Calculated properties

When L11 PtPd(11-20) surface (9.6 Å thick film) is calculated with revPBE, the density of states within about 0.2 eV of the Fermi level is 1.835 states/eV per atom. We ran PBE on CoNiB2 (C2/m) and found that its density of states within about 0.2 eV of the Fermi level is 0.481 states/eV per atom. We ran vdW-DF-cx on the (100) surface of LaIr2Si2 (I4/mmm) (4.1 Å film) and found that its density of states within about 0.2 eV of the Fermi level is 0.720 states/eV per atom. When the (010) surface of GeSiC (C2/m) (6.9 Å film) is calculated with PBEsol, the density of states within about 0.2 eV of the Fermi level is 0.261 states/eV per atom. When TiTaSi4(110) surface (F222, No. 22) (6.3 Å thick film) is calculated with PBEsol, the density of states within about 0.2 eV of the Fermi level is 0.650 states/eV per atom. We ran WC on a (111)-oriented surface of purple plague (AuAl2) (13.9 Å thick film) and found that its density of states within about 0.2 eV of the Fermi level is 0.430 states/eV per atom. When CoAl6(010) surface (Immm, No. 71) (9.4 Å thick film) is calculated with LDA, the density of states within about 0.2 eV of the Fermi level is 0.513 states/eV per atom. When TaNbP2(11-20) surface (P-6m2, No. 187) (6.6 Å thick film) is calculated with PBEsol, the density of states within about 0.2 eV of the Fermi level is 0.591 states/eV per atom. When the (110) surface of Zr2CN (P4/mmm) (4.7 Å film) is calculated with WC, the density of states within about 0.2 eV of the Fermi level is 0.337 states/eV per atom. When B2 CoAl (Pm-3m) is calculated with PBEsol, the density of states within about 0.2 eV of the Fermi level is 0.407 states/eV per atom and the mean Fermi velocity is 2.911 10⁵ m/s. When δ′-dititanium nitride(001) surface (4.4 Å thick film) is calculated with PBEsol, the density of states within about 0.2 eV of the Fermi level is 0.571 states/eV per atom. When the (110) surface of Li2MgCd (Fm-3m) (11.8 Å film) is calculated with PBE (remark: doubtful), the density of states within about 0.2 eV of the Fermi level is 0.442 states/eV per atom. When an atomically thin sheet of iron selenide (P4/nmm, No. 129) (2-layer stack) is calculated with PBEsol (remark: doubtful), the density of states within about 0.2 eV of the Fermi level is 0.738 states/eV per atom. When a (001) surface slab of Co2GaAs (~9 Å thick, indexed on the ordered crystal's axes, outermost Co replaced by Ni) is calculated with PBE, the density of states within about 0.2 eV of the Fermi level is 0.742 states/eV per atom. We ran PBEsol on the (001) surface of FeRu (Fd-3m) (5.5 Å film) (remark: not the ground state) and found that its density of states within about 0.2 eV of the Fermi level is 1.650 states/eV per atom, its spin polarisation near the Fermi level is -6.12 % and its largest spin moment on one atom is 2.499 μB. When a (11-20) surface slab of CdZn (thickness ≈ 9 Å) is calculated with rSCAN (remark: doubtful), the density of states within about 0.2 eV of the Fermi level is 0.389 states/eV per atom. When manganese (Fm-3m, No. 225) is calculated with PBEsol (remark: doubtful), the density of states within about 0.2 eV of the Fermi level is 1.425 states/eV per atom and the mean Fermi velocity is 4.110 10⁵ m/s. When α-zirconium(0001) surface (P6_3/mmc, No. 194) (10.2 Å thick film) is calculated with optB88-vdW, the density of states within about 0.2 eV of the Fermi level is 1.551 states/eV per atom. When NbWO4(100) surface (Cmmm, No. 65) (10.5 Å thick film) is calculated with PBEsol, the density of states within about 0.2 eV of the Fermi level is 0.453 states/eV per atom. When L10 iron platinum(110) surface (9.5 Å thick film) is calculated with LDA, the density of states within about 0.2 eV of the Fermi level is 0.915 states/eV per atom and the largest spin moment on one atom is 2.987 μB. We ran WC on Co3Ga(0001) surface (P6_3/mmc, No. 194) (8.1 Å thick film) and found that its density of states within about 0.2 eV of the Fermi level is 1.232 states/eV per atom, its spin polarisation near the Fermi level is -72.31 % and its largest spin moment on one atom is 1.566 μB. We ran PBEsol on HfZrCN(110) surface (P4/mmm, No. 123) (6.9 Å thick film) and found that its density of states within about 0.2 eV of the Fermi level is 0.254 states/eV per atom. We ran PBEsol on ScTaFe(110) surface (Fmmm, No. 69) (9.0 Å thick film) (remark: doubtful) and found that its density of states within about 0.2 eV of the Fermi level is 1.341 states/eV per atom. We ran PBEsol on ZrMoIr2Si2(010) surface (Pmc2_1, No. 26) (7.2 Å thick film) and found that its density of states within about 0.2 eV of the Fermi level is 0.882 states/eV per atom. We ran RPBE on nickel monosilicide(001) surface (Pmmn, No. 59) (9.4 Å thick film) and found that its density of states within about 0.2 eV of the Fermi level is 0.509 states/eV per atom. We ran PBE on a (001) surface slab of nickel germanide (thickness ≈ 9 Å, Al substituted for the outermost Ge) (remark: doubtful) and found that its density of states within about 0.2 eV of the Fermi level is 0.419 states/eV per atom. We ran LDA on Hf3Ge2 (P4/mbm) and found that its density of states within about 0.2 eV of the Fermi level is 0.702 states/eV per atom. We ran WC on C54 titanium disilicide(001) surface (6.4 Å thick film) and found that its density of states within about 0.2 eV of the Fermi level is 0.920 states/eV per atom. We ran PBE on ScNbInC(10-10) surface (P6_3mc, No. 186) (14.1 Å thick film) and found that its density of states within about 0.2 eV of the Fermi level is 0.595 states/eV per atom. We ran PW91 on the (110) surface of LiNiCdIn (F-43m) (6.8 Å film) and found that its density of states within about 0.2 eV of the Fermi level is 0.508 states/eV per atom. We ran PBEsol on a (110) surface slab of ScTaGaAl (~7 Å thick, indexed on the ordered crystal's axes, outermost Al replaced by Ge) and found that its density of states within about 0.2 eV of the Fermi level is 0.684 states/eV per atom. When PtNiGe2(010) surface (Pmc2_1, No. 26) (11.9 Å thick film) is calculated with PBE, the density of states within about 0.2 eV of the Fermi level is 0.537 states/eV per atom.